Calculated properties

MgCu2Zn2O5 (R3m) by SevenNet-l3i5 (machine-learned potential) => incompressibility 116 GPa
GaAl6P7 (R3m) by PET-OMat-S (machine-learned potential) => elastic tensor component C44 42.42 GPa, Poisson's ratio (Voigt–Reuss–Hill average) 0.254, estimated Vickers hardness (empirical correlation) 7.200 GPa, longitudinal sound velocity vl (polycrystalline) 7.535 km/s, polycrystalline transverse sound velocity 4.327 km/s, Debye temperature (elastic) 519.6 K
ZrNb2W3 (P4/mmm) by r2SCAN => DOS within ~0.2 eV of EF 0.981 states/eV per atom
Ta2Nb7 (C2/m), ε_biax = +1% in the (100) plane by PET-MAD-S 1.6 (machine-learned potential) => lowest Γ-point phonon frequency excluding acoustic modes (imaginary reported as negative) 73.54 1/cm